Simulation summary

LiHfPtTl (space group F-43m, #216) by MACE-MPA-0 (machine-learned potential) -> K_0 149 GPa
TiAs2O6ClF (space group P3) by r2SCAN+D3(BJ) -> average volume per atom 16.0 Å^3/atom
CaAg3Ga (space group I4mm) by MS1 -> D(E) averaged from about 0.2 eV below to about 0.2 eV above E_F 0.391 states/eV per atom
Lu2ZrO5 (space group C2/c, #15) by PBEsol -> average volume per atom 13.5 Å^3/atom
Au3Cu5 (space group Cmmm, #65), biaxially strained by +2.4% in the (001) plane, cell otherwise fixed by MACE-MPA-0 (machine-learned potential) -> total energy per atom referenced to zero strain 13.37 meV/atom, half-trace of the in-plane stress tensor (compression negative) 5.768 GPa
LaZn3Ge (space group I4mm, #107) by LDA -> calculated electronic band gap 0.00 eV
MgZnSSe (space group R3m, #160), (10-10) plane strained biaxially by +3% by LDA -> total energy per atom referenced to zero strain 12.38 meV/atom, half-trace of the in-plane stress tensor (compression negative) 2.961 GPa
Sc3In3GaN7 (space group R3m, #160) by PBEsol -> calculated direct gap E_g,dir 0.889 eV
Hf3Sb (space group Pm-3m, #221) by LDA -> D(E) averaged from about 0.2 eV below to about 0.2 eV above E_F 1.092 states/eV per atom, average Fermi velocity 3.520 10⁵ m/s
Rb2CdF2Cl2 (space group I4/mmm), at 3 GPa by HSE06 -> calculated direct gap E_g,dir 5.752 eV
SnGeS4 (space group Pc, #7) by PBEsol -> static k value 10.1
Li2PdF3Br (space group Amm2, #38) by PBEsol (remark: without LO-TO splitting) -> highest optical phonon frequency at Γ 444 cm⁻¹